DFT results

Ta₄CrFe₃ (I4/mmm), I4/mmm configuration, 42% heteroatomic pairs / PBEsol / density of states within about 0.4 eV of the Fermi level: 0.798 states/eV per atom / spin polarisation near the Fermi level: 39.19 % / largest spin moment on one atom: 1.003 μB / energy relative to the P4/mmm order: -4.386 meV/atom
W2MoSiC4 (P3m1), -3% biaxial strain in the (0001) plane, other dimensions held / r2SCAN-L / density of states within about 0.4 eV of the Fermi level: 0.478 states/eV per atom
Ru₆CuRhAl₁₆ (C2/m), +1% (001) biaxial strain / r²SCAN / density of states within about 0.4 eV of the Fermi level: 0.229 states/eV per atom / energy relative to the unstrained cell: 2.229 meV/atom / mean in-plane stress, positive in tension: 2.652 GPa
Mn₃P (I4̄), ε_[001] = -0.8%, uniaxial / HSE06 / density of states within about 0.4 eV of the Fermi level: 0.342 states/eV per atom / spin polarisation near the Fermi level: -7.15 % / largest spin moment on one atom: 3.276 μB
Ru₂CuAl₆ (C2/m), chemically ordered, C2/m / rev-vdW-DF2 / density of states within about 0.4 eV of the Fermi level: 0.468 states/eV per atom
Ta2IrAl3 (P63/mmc) / rSCAN / density of states within about 0.4 eV of the Fermi level: 0.488 states/eV per atom
Ta₂Nb₂MoP₅ (P6̄m2), P6̄m2 configuration, 13% heteroatomic pairs / PBEsol / density of states within about 0.4 eV of the Fermi level: 0.303 states/eV per atom
Zr₃Fe₈Zn (R3m), spin polarisation off / r²SCAN / density of states within about 0.4 eV of the Fermi level: 1.524 states/eV per atom
TaW3S5Se3 (Cm), +2% biaxial strain in the (100) plane, other dimensions held / r2SCAN+D3(BJ) / density of states within about 0.4 eV of the Fermi level: 0.226 states/eV per atom / energy relative to the unstrained cell: 12.30 meV/atom / mean in-plane stress, positive in tension: 5.071 GPa
iridium oxide (IrO₂) (Pa3̄) / mBEEF / density of states within about 0.4 eV of the Fermi level: 0.625 states/eV per atom
Y₂PtAuGa₄Al₈ (I4/mmm) / PBEsol (remark: doubtful) / density of states within about 0.4 eV of the Fermi level: 0.223 states/eV per atom
Ag₂SbGaTe₄ (Fmm2) / PBEsol / density of states within about 0.4 eV of the Fermi level: 0.198 states/eV per atom
La₃TiSb₅ (P6₃/mcm) / MS-PBEl (remark: doubtful) / density of states within about 0.4 eV of the Fermi level: 0.406 states/eV per atom
Mn₃Pd (P4̄m2) / PBEsol / density of states within about 0.4 eV of the Fermi level: 1.076 states/eV per atom / largest spin moment on one atom: 2.978 μB
Hf₃SnSe₇Te (P3m1) / TM / density of states within about 0.4 eV of the Fermi level: 0.205 states/eV per atom
Ag₄Fe₂Sn₂Se₇S (Pm) / PBEsol+SOC / density of states within about 0.4 eV of the Fermi level: 0.391 states/eV per atom / largest spin moment on one atom: 3.169 μB / largest orbital moment on one atom, in size: 0.113 μB
ZrSn3S5Te3 (P3m1) / TM / density of states within about 0.4 eV of the Fermi level: 0.245 states/eV per atom
Mg₈Pd₂Ag₄SnSi (C2/m), under an applied pressure of 9 GPa / r²SCAN / density of states within about 0.4 eV of the Fermi level: 0.254 states/eV per atom
RuGaC (P2₁/m) / PBEsol / density of states within about 0.4 eV of the Fermi level: 0.419 states/eV per atom
Y₂BiSe (Fd3̄m), at the lattice parameters of Y₂BiTe / r²SCAN / density of states within about 0.4 eV of the Fermi level: 0.421 states/eV per atom
Ca₂Ta₃O₈ (C2/m) / HSE06 / density of states within about 0.4 eV of the Fermi level: 0.132 states/eV per atom
WV3S2Se6 (P3m1) / r2SCAN+SOC / density of states within about 0.4 eV of the Fermi level: 0.248 states/eV per atom / largest spin moment on one atom: 1.098 μB / largest orbital moment on one atom, in size: 0.009 μB
MgSc5Cu3Ni3 (Imm2) / HSE06 / density of states within about 0.4 eV of the Fermi level: 0.512 states/eV per atom
Ba₈Cu₃Au₃Zn₂ (Fmm2), Fmm2 configuration, 25% heteroatomic pairs / HSE06 / density of states within about 0.4 eV of the Fermi level: 0.617 states/eV per atom
CaLa₃Rh₂Si₂ (P1) / r2SCAN+rVV10 / density of states within about 0.4 eV of the Fermi level: 0.654 states/eV per atom
Hf8NiGe3 (P422), +3% shear strain between [100] and [001] / PBEsol / density of states within about 0.4 eV of the Fermi level: 0.799 states/eV per atom / energy relative to the unstrained cell: 4.072 meV/atom / shear stress: 2.416 GPa
MgIr₂N₆ (Cmmm) / MS1 / density of states within about 0.4 eV of the Fermi level: 0.488 states/eV per atom
La12PdAuIn4 (P-62m), -2.25% biaxial strain in the (0001) plane, other dimensions held / r²SCAN / density of states within about 0.4 eV of the Fermi level: 1.101 states/eV per atom / energy relative to the unstrained cell: 10.27 meV/atom / mean in-plane stress, positive in tension: -2.423 GPa
In₂B₄P₃Sb₃ (P3m1) / LDA / density of states within about 0.4 eV of the Fermi level: 0.188 states/eV per atom
MnFeCo₂As₂ (Pmc2₁) / PBEsol / density of states within about 0.4 eV of the Fermi level: 0.679 states/eV per atom / spin polarisation near the Fermi level: -43.54 % / largest spin moment on one atom: 2.912 μB
Mo₂WPt₆Cu₃ (Cmmm), +2% biaxial (001) strain at constant perpendicular cell length / HSE06 / density of states within about 0.4 eV of the Fermi level: 0.403 states/eV per atom
Ga₂Al₆P₆BiSb (Cm), under an applied pressure of 0.5 GPa / r²SCAN (remark: doubtful: the average over energy may be far from the value at the Fermi level itself, and can even change the other way) / density of states within about 0.4 eV of the Fermi level: 0.071 states/eV per atom